Calculated properties

compound  case  theory  remark  result
6H-CaAlSi  r2SCAN structure  HSE06 + Boltzmann transport with a constant mean free path  not checked against measurements  transverse orbital magnetoresistance Δρ/ρ (averaged over three axes, with field times mean free path at 100 T nm) 1.5 %; transverse orbital magnetoresistance Δρ/ρ (averaged over three axes, with field times mean free path at 1000 T nm) 57 %; longitudinal orbital magnetoresistance Δρ/ρ (averaged over three axes, with field times mean free path at 100 T nm) 0.37 %; longitudinal orbital magnetoresistance Δρ/ρ (averaged over three axes, with field times mean free path at 1000 T nm) 8.1 %
glassy Ga2O3  O atom (bonded to 3 Ga; 3.49 Å from the defect) at interstitial H (charge +1; as a hydroxyl; nearest metals Ga at 2.2 Å, Ga at 2.3 Å, Ga at 2.6 Å, Ga at 2.9 Å and Ga at 2.9 Å)  LAK on r2SCAN geometries  such values missed their lab check; a learned potential made the glass; includes a lasting rearrangement of the glass  quadrupole coupling C_Q of ¹⁷O 4.43 MHz
Se-site-doped 2H-MoSe2 (P63/mmc) with an atomic ratio As/(Se + As) of 1% (3.2×10²⁰ cm⁻³)  bulk layered crystal, periodic array of neutral dopants, at the undoped r2SCAN+rVV10 lattice, no spin-orbit coupling  LAK on r2SCAN+rVV10 geometries  not checked against measurements  Fermi level below the valence band edge (undoped host with as many holes in rigid bands) 0.182 eV; density of states at the Fermi level (undoped host with as many holes in rigid bands) 2.7e+21 per eV per cm³
N dangling bond (back-bonded to two Si) near the nitrided SiO2/Si(110) interface  0.3 Å into the amorphous SiO2 from interface 2, total charge 0, reaction: N-H → bare N + H in a nearby bond  HISS  one path at one site in one model; not checked against measurements  forward barrier 3.42 eV; reverse barrier 1.19 eV; reaction energy (final less initial state) 2.23 eV